First-principles data

formula; space group; method; calculated energy gap [eV]
Pu2RbF8; C2/m; HSE06 hybrid DFT; 0.25